First-principles data

hexagonal LuPdIn (P-62m) / r2SCAN / C11: 154 GPa / C12: 78.8 GPa / C13: 86.7 GPa / C33: 112 GPa / C44: 48.3 GPa